First-principles data

CsSmCdTe₃ in Cmcm / HSE06 / average effective mass of the heavier carrier (HSE06): 0.55 m₀
Sm₂O₂Te in I4/mmm / HSE06 / average effective mass of the heavier carrier (HSE06): 2.46 m₀